[RPBE//rev-vdW-DF2] the reaction Zr(N(CH3)2)* → Zr(CH3NCH2)* + H* on Si-terminated ZrSi2(021) (axes c < a < b) (remark: this method puts whole depositions too far uphill): ΔE of reaction with adsorbates at infinite separation = 0.40 eV
[HSE06] monoclinic Ga2O3, interstitial Sb diffusion, path: the lowest for long-range travel along one line, charge +3 (remark: a rival form or path lies close; not checked against measurements): activation volume for migration (positive when the barrier increases with pressure) = 9.6 Å³, ∂E_m/∂ε_biax in the (001) plane, tensile strain positive = -296 meV/%, dE_m/dε (uniaxial stress ∥ [100], tensile ε > 0) = -128 meV/%